With r2SCAN+rVV10, we obtain for the reaction Sn-O + H2 → Sn-H + H-O of one molecule with one Sn-O bond in amorphous SnO2 (at one 1.93 Å bond picked for a low transition state and for a low product, with the attacked Sn bonded to 5 O, and the leaving O to 2 Sn at an angle of 128° to the bond, with the molecule beside it, before it reacts) (remark: a learned potential made the glass) a Bader charge of the attacked Sn of 2.52 e, a Bader charge of the leaving O of -1.24 e, a Bader charge of the molecule's attacking H of -0.12 e and a Bader charge of the transferred H of 0.13 e.